{"formula": "iridium", "sg": "Fm3̄m", "case": "(111) cleavage through a layer of substitutional Bi on Ir sites, Bi coverage 3.91 atoms nm⁻² or 1 per 4 primitive 1×1 cells, no net cell charge, cleavage through a 2.22 Å interlayer gap", "xc": "r²SCAN+rVV10 on r²SCAN geometries", "remark": "the same calculation in r2SCAN missed its lab check", "change in relaxed cleavage energy per bismuth atom (energy of segregation from the crystal to the cleaved surface, negative means embrittlement) [eV]": -3.63, "relative shift of the relaxed separation work from the pure-crystal value [%]": -38.5}